First-principles data

compound, method, remark, result
GaN(11-20) [P6₃mc]/ScAl₃N₄(010) [Cm] [wurtzite (11-20)] interface, r2SCAN+rVV10 with HSE06 band edges, -, valence-band offset (GaN minus ScAl₃N₄) 0.697 eV; conduction-band offset (GaN minus ScAl₃N₄) -1.14 eV
"LiCl(100) [Fm-3m]/Y₂O₃(110) [Ia-3] interface, fit 2", r2SCAN+rVV10 with HSE06 band edges, -, valence-band offset (LiCl minus Y₂O₃) -0.275 eV; conduction-band offset (LiCl minus Y₂O₃) 1.94 eV
RbTmO₂(10-14) [R-3m]/Ta₃N₅(001) [Cmcm] interface, r2SCAN+rVV10 with HSE06 band edges, 4f levels left out, valence-band offset (RbTmO₂ minus Ta₃N₅) -2.14 eV; conduction-band offset (RbTmO₂ minus Ta₃N₅) 0.745 eV
P63mc GaN(11-20) on I-42d CuBSe2(101), r2SCAN+rVV10 with HSE06 band edges, -, valence-band offset (GaN minus CuBSe₂) -1.59 eV; conduction-band offset (GaN minus CuBSe₂) -0.736 eV
InGaO₃(10-12) [P6₃/mmc]/Rb₂S₅(001) [P2₁2₁2₁] interface, r2SCAN+rVV10 with HSE06 band edges, -, valence-band offset (InGaO₃ minus Rb₂S₅) -1.64 eV; conduction-band offset (InGaO₃ minus Rb₂S₅) -1.10 eV
"R-3c AlF3(10-11) on P41212 SiO2(101), fit 4", r2SCAN+rVV10 with HSE06 band edges, -, valence-band offset (AlF₃ minus SiO₂) -2.79 eV; conduction-band offset (AlF₃ minus SiO₂) 0.399 eV
Fm-3m LiF(100) on F-43m CuI(100), r2SCAN+rVV10 with HSE06 band edges, -, valence-band offset (LiF minus CuI) -3.71 eV; conduction-band offset (LiF minus CuI) 5.58 eV
NaCl(100) [Fm-3m]/SrHfO₃(010) [Pnma] interface, r2SCAN+rVV10 with HSE06 band edges, -, valence-band offset (NaCl minus SrHfO₃) -0.366 eV; conduction-band offset (NaCl minus SrHfO₃) 0.578 eV
"P42/mnm SnO2(100) on P213 RuSi(100), fit 2", r2SCAN+rVV10 with HSE06 band edges, -, valence-band offset (SnO₂ minus RuSi) -3.18 eV; conduction-band offset (SnO₂ minus RuSi) -1.02 eV
Al₂O₃(0001) [R-3c]/TmN(100) [Fm-3m] interface, r2SCAN+rVV10 with HSE06 band edges, 4f levels left out, valence-band offset (Al₂O₃ minus TmN) -4.06 eV; conduction-band offset (Al₂O₃ minus TmN) 3.20 eV
GeO₂(100) [P4₂/mnm]/CdP₂(100) [Pna2₁] interface, r2SCAN+rVV10 with HSE06 band edges, -, valence-band offset (GeO₂ minus CdP₂) -4.22 eV; conduction-band offset (GeO₂ minus CdP₂) -2.59 eV
R-3m KErS2(10-11) on P42/mnm SnO2(100), r2SCAN+rVV10 with HSE06 band edges, 4f levels left out, valence-band offset (KErS₂ minus SnO₂) 2.24 eV; conduction-band offset (KErS₂ minus SnO₂) 2.58 eV
CsBr(110) [Pm-3m]/ZnTe(110) [F-43m] interface, r2SCAN+rVV10 with HSE06 band edges, -, valence-band offset (CsBr minus ZnTe) -0.928 eV; conduction-band offset (CsBr minus ZnTe) 2.60 eV
"GaSb(110) [F-43m]/RbN₃(100) [I4/mcm] interface, fit 2", r2SCAN+rVV10 with HSE06 band edges, -, valence-band offset (GaSb minus RbN₃) 3.39 eV; conduction-band offset (GaSb minus RbN₃) -1.56 eV
"P-3m1 CaI2(0001) on R-3m Ca2AsI(10-11), fit 2", r2SCAN+rVV10 with HSE06 band edges, -, valence-band offset (CaI₂ minus Ca₂AsI) -2.81 eV; conduction-band offset (CaI₂ minus Ca₂AsI) -0.633 eV
"GaAs(110) [F-43m]/AgBr(100) [Fm-3m] interface, fit 3", r2SCAN+rVV10 with HSE06 band edges, -, valence-band offset (GaAs minus AgBr) 0.581 eV; conduction-band offset (GaAs minus AgBr) -0.0568 eV
"MoS₂(0001) [P6₃/mmc]/HfSe₂(0001) [P-3m1] interface, fit 2", r2SCAN+rVV10 with HSE06 band edges, -, valence-band offset (MoS₂ minus HfSe₂) -0.0497 eV; conduction-band offset (MoS₂ minus HfSe₂) 0.398 eV
LaOCl(001) [P4/nmm]/PbS(100) [Fm-3m] interface, r2SCAN+rVV10 with HSE06 band edges, -, valence-band offset (LaOCl minus PbS) -3.37 eV; conduction-band offset (LaOCl minus PbS) 1.79 eV
Na₂S(111) [Fm-3m]/AgGaS₂(110) [I-42d] interface, r2SCAN+rVV10 with HSE06 band edges, -, valence-band offset (Na₂S minus AgGaS₂) -0.554 eV; conduction-band offset (Na₂S minus AgGaS₂) 0.761 eV
P21/c Pb2O3(10-1) on Fd-3m ZnGa2O4(110), r2SCAN+rVV10 with HSE06 band edges, -, valence-band offset (Pb₂O₃ minus ZnGa₂O₄) 0.947 eV; conduction-band offset (Pb₂O₃ minus ZnGa₂O₄) -1.48 eV
CsPbBr₃(010) [Pnma]/InP(100) [F-43m] interface, r2SCAN+rVV10 with HSE06 band edges, -, valence-band offset (CsPbBr₃ minus InP) 0.145 eV; conduction-band offset (CsPbBr₃ minus InP) 0.431 eV
ZnGeP₂(100) [I-42d]/CdP₂(100) [Pna2₁] interface, r2SCAN+rVV10 with HSE06 band edges, -, valence-band offset (ZnGeP₂ minus CdP₂) 0.230 eV; conduction-band offset (ZnGeP₂ minus CdP₂) -0.0201 eV
LiF(100) [Fm-3m]/PbF₄(001) [I4/mmm] interface, r2SCAN+rVV10 with HSE06 band edges, -, valence-band offset (LiF minus PbF₄) 2.51 eV; conduction-band offset (LiF minus PbF₄) 10.6 eV
ZnSiN₂(010) [Pna2₁]/TeO₃(01-12) [R-3c] interface, r2SCAN+rVV10 with HSE06 band edges, -, valence-band offset (ZnSiN₂ minus TeO₃) 1.05 eV; conduction-band offset (ZnSiN₂ minus TeO₃) 2.78 eV
ZrO₂(001) [P4₂/nmc]/GaAs(100) [F-43m] interface, r2SCAN+rVV10 with HSE06 band edges, -, valence-band offset (ZrO₂ minus GaAs) -4.53 eV; conduction-band offset (ZrO₂ minus GaAs) -0.139 eV
NaYS₂(0001) [R-3m]/RbLuS₂(0001) [R-3m] interface, r2SCAN+rVV10 with HSE06 band edges, -, valence-band offset (NaYS₂ minus RbLuS₂) -0.107 eV; conduction-band offset (NaYS₂ minus RbLuS₂) -0.158 eV
"Li₂Te(111) [Fm-3m]/CaMg₂Sb₂(0001) [P-3m1] interface, fit 2", r2SCAN+rVV10 with HSE06 band edges, -, valence-band offset (Li₂Te minus CaMg₂Sb₂) -1.42 eV; conduction-band offset (Li₂Te minus CaMg₂Sb₂) 0.328 eV
AgInS₂(110) [I-42d]/CdS(110) [F-43m] interface, r2SCAN+rVV10 with HSE06 band edges, -, valence-band offset (AgInS₂ minus CdS) 0.587 eV; conduction-band offset (AgInS₂ minus CdS) -0.0696 eV
LiF(100) [Fm-3m]/SrTiN₂(001) [P4/nmm] interface, r2SCAN+rVV10 with HSE06 band edges, -, valence-band offset (LiF minus SrTiN₂) -5.72 eV; conduction-band offset (LiF minus SrTiN₂) 4.22 eV
LiBr(100) [Fm-3m]/CdP₂(100) [Pna2₁] interface, r2SCAN+rVV10 with HSE06 band edges, -, valence-band offset (LiBr minus CdP₂) -2.09 eV; conduction-band offset (LiBr minus CdP₂) 1.92 eV
Pmc21 InGaN2(010) [wurtzite (10-10)] on P63mc AlN(11-20), r2SCAN+rVV10 with HSE06 band edges, -, valence-band offset (InGaN₂ minus AlN) 0.723 eV; conduction-band offset (InGaN₂ minus AlN) -3.33 eV
MgCl₂(0001) [P-3m1]/HgCdTe₂(100) [P-4m2] [zincblende (110)] interface, r2SCAN+rVV10 with HSE06 band edges, -, valence-band offset (MgCl₂ minus HgCdTe₂) -3.76 eV; conduction-band offset (MgCl₂ minus HgCdTe₂) 2.81 eV